DFT results

amorphous Si75Sr25 oxynitride with 67% N
functional: r2SCAN+rVV10
remark: a learned potential made the glass
harmonic c_V at 500 K: 0.747 J g⁻¹ K⁻¹
harmonic c_V at 600 K: 0.792 J g⁻¹ K⁻¹

glassy 84.4SnO2-9.8Ga2O3-5.8In2O3 (mol%)
functional: r2SCAN+rVV10
remark: a learned potential made the glass
300 K min. thermal conductivity (Cahill-Pohl): 0.95 W/m·K
Cahill–Pohl κ_min in the high-temperature limit: 1.1 W/m·K
longitudinal elastic wave speed: 5.12 km s⁻¹
shear wave velocity: 2.69 km s⁻¹